First-principles data

rev-vdW-DF2 predicts that CdIn2GeSbAs3 (space group Cm) (remark: doubtful: it includes the strain energy of another functional's geometry) has an excess enthalpy over a mechanical mixture of I-42m CdIn2GeAs4 and I-42m CdIn2GeSb4 of 10.31 meV/atom.